First-principles data

| crystal | symmetry | case | functional | remark | result |
|---|---|---|---|---|---|
| 3C-SiC (space group F-43m) with 1.56% of the Si atoms replaced by B (7.6×10²⁰ cm⁻³) | - | periodic dopants in the neutral charge state, lattice vectors of the r2SCAN-relaxed undoped host, spin-orbit effects omitted | HSE06 on r²SCAN geometries | not checked against measurements | root-mean-square matrix element for hole scattering by dopants, multiplied by the cell volume, at wavevector transfer 0.62 Å⁻¹ and 0.14 eV from the band edge 22 eV Å³ |
| α-In₂Se₃-type monolayer of GaInSe₂Te with Se-Ga-Te-In-Se stacking from the bottom | - | relaxed from a polar starting structure with the fourfold-coordinated metal at the bottom and the sixfold-coordinated one on top | HSE06 on r²SCAN+rVV10 geometries | not checked against measurements; rough, as the gap is nearly or fully closed; another form is lower than the polar one | computed electronic band gap 0.0 eV |
| bare Cu(111) | - | C atom (bonded to N and 3 C; one of 2 alike) of intact adsorbed W(NtBu)2(NMe2)2, coverage 0.67 per nm² | PBEsol ΔSCF on r²SCAN+rVV10 geometries | its lab check passed, but had no case like this | C 1s binding energy (referenced to the Fermi level, calibrated to one measured line) 286.28 eV |
| amorphous In-Ga-Zn oxide (In:Ga:Zn = 2:1:3) | - | Zn atom (bonded to 4 O; 3.86 Å from the defect) at an O vacancy holding one H (charge +1; as H on metal; the missing O was bonded to 3 In and 1 Zn; nearest metals In at 2.0 Å, In at 2.1 Å, Zn at 2.5 Å, In at 2.6 Å and Zn at 3.2 Å) | r²SCAN | not checked against measurements; a learned potential made the glass; without the cell's charged background, about 0.2 eV higher per unit of positive charge; with the core hole its sign may differ | Zn 1s binding energy shift without final-state effects, relative to the Zn average in the defect-free film -0.14 eV; initial-state Zn 1s core-level binding energy shift relative to the same atom in the defect-free structure 0.04 eV |
| amorphous HfO2 with 6.7 F per nm² | - | O atom (bonded to H and C, and to Hf of the surface; donating an H bond to O) of intact adsorbed acetylacetone (enol), coverage 0.84 per nm² | PBEsol ΔSCF on r²SCAN+rVV10 geometries | its lab check passed, but had no case like this; one small patch, and a learned potential made the glass; the surface is metastable, as it has a lower form | O 1s binding energy (referenced to the vacuum level of the adsorbate-free surface, calibrated to one measured line) 539.82 eV; O 1s binding energy shift relative to the substrate peak 4.04 eV |
| single interstitial Na atom in a-GeS₂ | - | charge +1, Fermi level at the gap centre, ⟨lowest-energy site⟩ averaged over the simulation cells | r²SCAN+rVV10 on r²SCAN geometries | not checked against measurements; a learned potential made the glass; the guest binds to a flaw of the glass in some cells; the glass settled further in some cells | solution energy with bulk sodium as the reference state -1.94 eV; solution energy relative to a free Na atom -3.08 eV |
| ZnO | P6₃mc, No. 186 | wurtzite, [2-1-10] tension under constant 2 GPa hydrostatic tensile stress, other stress components relaxed, stress and strain relative to the hydrostatic state | r²SCAN | - | minimum eigenvalue of the acoustic tensor at 17.5% tensile strain 10.6 GPa |
| bromine-passivated Ge(100)-2×1 surface with one bromine atom on each dimer atom | - | etch step (*Ge)2(*GeBr)GeBr + H2O(g) → (*Ge)2(*GeBr)Ge(OH) + HBr(g) (H2O replacing Br), 1.28 nm² surface cell | transition-state theory on HSE06-D3(BJ)//r²SCAN+rVV10 | r2SCAN+rVV10 missed its lab check on barriers | log10 reaction rate (s⁻¹ per free site, from gas, 1 Torr, 25 °C) -10.2; log10 reaction rate (s⁻¹ per free site, from gas, 1 Torr, 250 °C) -5.0; log10 reaction rate (s⁻¹ per free site, from gas, 1 Torr, 600 °C) -2.1; log10 k (k in s⁻¹, reaction from the adsorbed state, 25 °C) -6.5; log10 k (k in s⁻¹, reaction from the adsorbed state, 250 °C) 1.5; log10 k (k in s⁻¹, reaction from the adsorbed state, 600 °C) 5.7 |
| gaseous InMe(OtBu) | - | name: (tert-butoxo)(methyl)indium | binary-encounter-Bethe (BEB) theory on G0W0 levels//ωB97X-D3(BJ) | not checked against measurements | Maxwellian-averaged ionization rate coefficient at an electron temperature of 2 eV 7.7e-16 m³/s; Maxwellian-averaged ionization rate coefficient at an electron temperature of 3 eV 5.2e-15 m³/s; Maxwellian-averaged ionization rate coefficient at an electron temperature of 5 eV 3.1e-14 m³/s; Maxwellian-averaged ionization rate coefficient at an electron temperature of 10 eV 1.5e-13 m³/s |
| a-InZnO (In:Zn = 1:3) | - | Zn atom (with a share of the trapped electrons; neighbours O at 1.88, 1.97 and 2.13 Å; nearest metal In at 2.50 Å; 1.91 Å from the defect) at an O vacancy with one H 3.4 Å away (charge -1; as H on metal; the missing O was bonded to 4 Zn; the metals nearest to the vacant site are In at 1.8 Å, Zn at 1.9 Å, Zn at 1.9 Å, Zn at 2.7 Å and Zn at 3.1 Å) | r²SCAN | a learned potential made the glass; it may ionize in a larger cell; metals trap two of the electrons, and in HSE06 such forms are almost never as stable as charge +1 | change in s-orbital occupation in the atomic sphere relative to the same atom in the defect-free structure 0.06 |
| transition state of the gas-phase abstraction Co(EtCp)2 + H → Co(cyclo[C(CHCH3)CHCHCHCH])(EtCp) + H2 | - | along the triplet reaction path | ωB97X-D3(BJ) | - | r_C–H (breaking bond) 1.26 Å; MBO of the breaking C–H bond 0.58; forming H–H bond length 1.03 Å; forming H···H Mayer bond order 0.39 |
| short-circuited Ru(0001)/HfO₂(111)/Ru(0001) capacitor with a polar Pca2_1 film | - | 6 cation planes thick, hcp Ru strained to fit the film, abrupt single-domain model, polarization counted from cubic fluorite, with 1/2 O removed for each outermost cation at its top interface | LDA on r²SCAN+rVV10 geometries | not checked against measurements | shift in the average of the top and bottom electron barriers on switching the polarization from down to up -0.18 eV; energy per unit area for upward polarization relative to downward -0.10 J/m^2 |
| a-InZnO (In:Zn = 1:2) | - | O atom (bonded to 2 In and 2 Zn; to 2 In and 3 Zn without the defect; 2.87 Å from the defect) at an O vacancy holding two H (charge +2; as one H on metal and a hydroxyl; the missing O was bonded to 2 In and 2 Zn; nearest metals In at 2.1 Å, Zn at 2.1 Å, Zn at 2.4 Å, In at 2.8 Å and Zn at 3.0 Å) | LAK on r²SCAN geometries | such values missed their lab check; a learned potential made the glass | ¹⁷O NMR quadrupolar coupling parameter C_Q 1.74 MHz |
| amorphous Ta2O5 between TiN(001) electrodes with 5.2 more O per nm² | - | Ta atom (bonded to 4 O at 1.85 to 2.01 Å and 1 N at 2.21 Å; 3.5 Å from the defect's centre; 3.5 Å into the amorphous Ta2O5 from the electrode's outer plane) at C on O's site (in the electrode's outer plane) in a stack | r²SCAN | one small model of the interface; includes a wider rearrangement of the stack; atoms move off their sites | Bader charge on Ta in the ground state 2.97 e |
| stibnite Sb₂S₃ | - | palladium interstitial defect | HSE | a lower state may be missing; less sure for a partly filled d or f shell; this method missed its lab check | E(+2/0) - E_VBM 0.75 eV; E_CBM - E(+2/0) 1.09 eV; E(0/-2) - E_VBM 1.21 eV; E_CBM - E(0/-2) 0.63 eV |
| Ir(CH₂CHCH₂)(CO)₃* → Ir(CH₂CHCH)(CO)₃* + H* on Ir(111) already carrying 5.6 × 10¹⁴ NH/cm² | - | surface cell area 1.61 nm² | r²SCAN+rVV10//rev-vdW-DF2 | the same calculation in rev-vdW-DF2 missed its lab check on clean surfaces' barriers; the layer has a lower arrangement that the search missed; the barrier may be far too high, as the path may not begin at the reactant's lowest pose; the layer rearranges into a higher form than its reference, and a lower one may exist; the search may have missed a lower arrangement of the layer; the clean surface was searched harder than the layer | ΔETS relative to the clean surface (gas-phase reference for both) 1.22 eV |
| a-InGaZnO (In:Ga:Zn = 1:4:1) | - | Ga atom (bonded to 4 O; 3.96 Å from the defect) at an O vacancy holding one H (charge +1; as H on metal; the missing O was bonded to 2 Ga and 1 Zn; nearest metals Ga at 1.7 Å, Ga at 2.2 Å, Zn at 2.7 Å, Ga at 2.9 Å and Ga at 3.5 Å) | LAK on r²SCAN geometries | such values missed their lab check; a learned potential made the glass; the sign means little, as η is near 1 | quadrupole interaction constant C_Q of the ⁷¹Ga nucleus -17.8 MHz |
| α-Al₂O₃ | R-3c, No. 167 | tungsten-on-aluminum substitution, spin-polarized, total moment 3 μB at charge state 0 and 2 μB at charge state -1 | HISS | a lower state was found; this method missed its lab check | E(0/-1) - E_VBM 7.91 eV; E_CBM - E(0/-1) 1.53 eV |
| clean Ru(0001) | - | ordered monolayer of the phosphonic acid C6H2F5O3P (R-PO(OH)2 → RPO3H* + ½ H2, R = pentafluorophenyl), 2.65 molecules/nm², 1 per cell | optB88-vdW on rev-vdW-DF2 geometries | not checked against measurements | reaction energy per molecule relative to the uncoated surface and gas-phase molecules (negative = favorable) -2.50 eV |
| dissociation of adsorbed CH₂OH to adsorbed CH₂ and OH on Si-terminated HfSi(210) (lattice constants b < c < a) | - | - | r²SCAN+rVV10//rev-vdW-DF2 | the same calculation in rev-vdW-DF2 missed its lab check | activation barrier relative to the adsorbed reactant 0.46 eV |
| beta-Ga₂O₃ | C2/m, No. 12 | indium-on-gallium substitution complexed with an iron-on-gallium substitution, charge 0, spin 5/2, on the Ga site with 6 O at a mean 2.00 Å and the Ga site with 6 O at a mean 2.00 Å, about C1 symmetry, nucleus: In with 6 O at 2.08 to 2.19 Å, part of the defect, 3.1 Å from the atom with the most spin | HSE | the isotropic part lacks core polarization | indium-115 isotropic HFC constant 6.18 MHz; axial component of the ¹¹⁵In hyperfine tensor, (A∥ − a_iso)/2 0.60 MHz |
| gaseous CF3COOH | - | name: trifluoroacetic acid | binary-encounter-Bethe (BEB) theory on G0W0 levels//ωB97X-D3(BJ) | not checked against measurements | Maxwellian-averaged ionization rate coefficient at an electron temperature of 2 eV 3.6e-17 m³/s; Maxwellian-averaged ionization rate coefficient at an electron temperature of 3 eV 5e-16 m³/s; Maxwellian-averaged ionization rate coefficient at an electron temperature of 5 eV 5.2e-15 m³/s; Maxwellian-averaged ionization rate coefficient at an electron temperature of 10 eV 4e-14 m³/s |
| α-quartz GeO₂ | - | oxygen vacancy complexed with an aluminum-on-germanium substitution, lowest-energy configuration for each charge state | HSE | the pair may not be bound; not checked against measurements | ΔEf (q = -1, EF = E_VBM) at a hydrostatic volume change ΔV/V0 = -1.5% -5 meV; ΔEf (q = -1, EF = E_VBM) at a hydrostatic volume change ΔV/V0 = +1.5% 2 meV; change in defect formation energy at -2% biaxial strain in the (001) plane for charge state -1, with the Fermi level at the VBM 3 meV; change in defect formation energy at +2% biaxial strain in the (001) plane for charge state -1, with the Fermi level at the VBM -39 meV; change in defect formation energy at -1% strain under uniaxial stress along [100] for charge state -1, most favorable orientation, Fermi level at the VBM -5 meV; change in defect formation energy at +1% strain under uniaxial stress along [100] for charge state -1, most favorable orientation, Fermi level at the VBM -19 meV |
| (101) surface of α-cristobalite SiO₂ with 4.9 Q³ silanols/nm² | - | band of the torsion of CH3 bonded to N (mixed with the skeletal bend at Hf bonded to three N and two O; skeletal bend at N bonded to two C and Hf; one mode per cell) at the reacting site after the step O-H* + HfCp(NMe2)3 → O-Hf(NMe2)3* + CpH, cell area 1.6 nm² | GGA-PBEsol | not checked against measurements; the product may have lower forms; less sure, as it couples to atoms that were held | IIR per cell (E ⊥ surface) 1.5 km/mol |